Calculations on V2IrRh (Cmmm) (2 + 2 superlattice) with PET-OMat-S (machine-learned potential) yield an enthalpy of formation of -0.45 eV/atom.
With DFT (r2SCAN), we obtain for La₂FeIrPd₂Sb₄ (P4mm) (superlattice, 1/1 stacking) an enthalpy of formation of -0.77 eV/atom.
With r²SCAN-L, we obtain for AgAuAl₂ (P-1) (superlattice, 2/2 stacking) (remark: doubtful: it includes the strain energy of another functional's geometry) an enthalpy of formation of -0.16 eV/atom.
With DFT-PBEsol, we obtain for Sr₂Mg₂BiSb (P4/nmm) (superlattice, 2/2 stacking) an enthalpy of formation of -0.71 eV/atom.
Calculations on HfPdNiZn (F-43m) with MS2 (remark: doubtful: it includes the strain energy of another functional's geometry) yield an enthalpy of formation of -0.49 eV/atom.
With rSCAN, we obtain for CoPdNi6Ge4 (P4mm) (1 + 1 superlattice) (remark: doubtful: it includes the strain energy of another functional's geometry) an enthalpy of formation of -0.25 eV/atom.
Calculations on rhenium ditelluride (ReTe₂) (P6₃/mmc) with rev-vdW-DF2 yield an enthalpy of formation of 0.21 eV/atom.
Calculations on BaSr2TeSeS (P1) (2 + 2 superlattice) with vdW-DF-cx (remark: doubtful: it includes the strain energy of another functional's geometry) yield an enthalpy of formation of -2.18 eV/atom.